First-principles data

At the LDA level, TiO2(B) (#12) shows a formation energy from the elements of -3.4 eV/atom. Experiment gives TiO2 (phase not stated) a formation enthalpy of -3.264 eV/atom (298 K). At the PBE+D3 level, chalcopyrite CuAlS2 (I-42d) (remark: doubtful: it includes the strain energy of another functional's geometry) shows a formation energy from the elements of -0.9 eV/atom. At the revPBE level, Ta5As4 (#87) (remark: doubtful: it includes the strain energy of another functional's geometry) shows a formation energy from the elements of -0.4 eV/atom. At the LDA level, ordered In0.25Ga0.75As0.75Sb0.25 (#8) shows a formation energy from the elements of -0.2 eV/atom. At the PBEsol level, Ni2Pt2GeSi3 (Pm) (remark: doubtful: it includes the strain energy of another functional's geometry) shows a formation energy from the elements of -0.6 eV/atom. At the MS2 level, Na3BN2 (P21/c) (remark: doubtful: it includes the strain energy of another functional's geometry) shows a formation energy from the elements of -0.5 eV/atom. At the r²SCAN level, Zn4Na4SiCSe2 (#107) (remark: doubtful: it includes the strain energy of another functional's geometry) shows a formation energy from the elements of -0.3 eV/atom. According to PBE, CoPtNi2Si4 (P21/m) has a formation energy from the elements of -0.6 eV/atom.